* Ta2Co2Al (P4/mbm, No. 127), under biaxial strain of -1.5% in the (001) plane: GGA-PBEsol volume 13.9 Å³/atom
* ordered Hf0.25Zr0.75Co (Pmmm, No. 47): BEEF-vdW (remark: doubtful) net moment 0.41 μB/atom
* MnAl3 (P42/mnm), +0.8% biaxial strain in the (001) plane: GGA-PBEsol calculated band gap 0.00 eV; vs measured: unstrained MnAl3 (phase not stated): band gap 0 eV (metallic, no gap)
* ordered K0.5Na0.5TlCl4 (I-4, No. 82), -3% uniaxial deformation along [100], cell otherwise fixed: r²SCAN mean distance to the nearest neighbour 2.548 Å, shortest distance from K to its first shell of neighbours 3.050 Å, longest distance from K to its first shell of neighbours 3.228 Å